Simulation summary

* Mg6HgO7 [R-3m]: HSE06 theoretical smallest direct gap 2.677 eV